Simulation summary

[r2SCAN meta-GGA] Be4CoAl [F-43m], palladium atom occupying a cobalt lattice site (Pd_Co), 1 out of 8: ΔE_sub = -0.17 eV